Simulation summary

r2SCAN+rVV10 gives rhombohedral ordered Zr0.5Ti0.5C in R-3m, no. 166 an average DOS within approximately ±0.2 eV of the Fermi level of 0.134 states/eV per atom and a relative total energy (C2/m phase taken as zero) of -15.59 meV/atom.

DFT (r2SCAN) predicts that cubic TiMo3 in Pm-3n, no. 223 (remark: doubtful) has an average DOS within approximately ±0.2 eV of the Fermi level of 1.018 states/eV per atom.

AM05 gives tetragonal Nb2Se5 in I4/mmm, no. 139 an average DOS within approximately ±0.2 eV of the Fermi level of 0.522 states/eV per atom.

DFT (r2SCAN) gives H-phase AlTi2N (-1.6% (0001) biaxial strain) an average DOS within approximately ±0.2 eV of the Fermi level of 0.447 states/eV per atom.

PBE+rVV10L gives cubic WInO3 in Pm-3m, no. 221 (uniaxially strained by +1.5% along [001]) (remark: doubtful) an average DOS within approximately ±0.2 eV of the Fermi level of 0.245 states/eV per atom.

DFT (PBE) predicts that orthorhombic ZnTi3 in Pmm2, no. 25 (+0.75% (001) biaxial strain) has an average DOS within approximately ±0.2 eV of the Fermi level of 1.097 states/eV per atom, a mean magnitude of the group velocity on the Fermi surface of 1.410 10⁵ m/s, a strain energy E_s of 0.719 meV/atom and an average in-plane normal stress (+ tensile, − compressive) of 1.418 GPa.

DFT (PBE) gives monoclinic Cu3Pt7 in C2, no. 5 an average DOS within approximately ±0.2 eV of the Fermi level of 1.204 states/eV per atom.

rSCAN predicts that trigonal VSiCSn in P3m1, no. 156 has an average DOS within approximately ±0.2 eV of the Fermi level of 0.339 states/eV per atom, a mean magnitude of the group velocity on the Fermi surface of 3.377 10⁵ m/s, a spin polarization near the Fermi level of 41.71 % and a highest spin moment of any atom of 2.546 Bohr magnetons.